Simulation summary

Task: estimate the r²SCAN result for TiGeO$_4$ in P2$_1$/c.
Answer: energy separation ΔE to the next valence band 0.60 eV

Q: What does r²SCAN give for Y$_2$ZrN$_3$ in P$\bar{3}$m1?
A: The elastic constant C$_{11}$ is 390 GPa, the elastic constant C$_{12}$ is 101 GPa, the elastic constant C$_{13}$ is 105 GPa, the elastic constant C$_{33}$ is 397 GPa, the elastic constant C$_{44}$ is 152 GPa and the elastic constant C$_{14}$ is 8.8 GPa.

Q: What does r²SCAN give for La2PdAl3 in P63/mmc?
A: The width of the photon-energy range with hyperbolic dispersion is 0.00 eV and the mean imaginary part of the interband dielectric function from 800 to 2500 nm is 42.

Task: estimate the r²SCAN result for Mg$_6$ZnGa in Amm2.
Answer: ε″ (interband, 0.5 eV) 166, ε″ (interband, 0.75 eV) 109, ε″ (interband, 1 eV) 76, ε″ (interband, 1.25 eV) 58, ε″ (interband, 1.5 eV) 36 and ε″ (interband, 2 eV) 17